Calculated properties

| Formula | Symmetry | Functional | Result | observed |
|---|---|---|---|---|
| Bi$_{3}$Ge$_{5}$PoO$_{15}$(BO$_{3}$) | P1, triclinic | r2SCANh | computed smallest direct gap 4.35 eV; density ρ 6.03 g cm⁻³; formation energy with respect to competing phases 52 meV/atom | - |
| AgGa$_{5}$Te$_{8}$ | P$\bar{4}$2m, tetragonal | HSE06+D3 | computed smallest direct gap 1.06 eV; computed electronic band gap E$_{g}$ with SOC included 0.84 eV; density ρ 5.98 g cm⁻³; formation energy with respect to competing phases 5 meV/atom | - |
| Ca2Si3O8 | P21/c | HSE06 | computed smallest direct gap 6.40 eV; density ρ 2.77 g cm⁻³; formation energy with respect to competing phases 49 meV/atom | - |
| Zn$_{5}$S$_{3}$F$_{4}$ | C222$_{1}$, orthorhombic | HSE06 | computed smallest direct gap 3.21 eV | - |
| SrZn$_{2}$As$_{2}$ | P$\bar{3}$m1, trigonal | HSE06 | computed smallest direct gap 1.15 eV; computed electronic band gap E$_{g}$ with SOC included 1.04 eV | - |
| ReSi3P3 | R3m | HSE06 | computed smallest direct gap 0.90 eV; computed electronic band gap E$_{g}$ with SOC included 0.47 eV | - |
| Mg$_{3}$TeO$_{6}$ (magnesium orthotellurate) | Pna2$_{1}$, orthorhombic | HSE06 | computed smallest direct gap 4.81 eV | - |
| CdS (cadmium sulfide) | P4$_{2}$/mnm, tetragonal | HSE06 | computed smallest direct gap 2.33 eV | CdS (P63mc): band gap 2.42 eV (bulk) |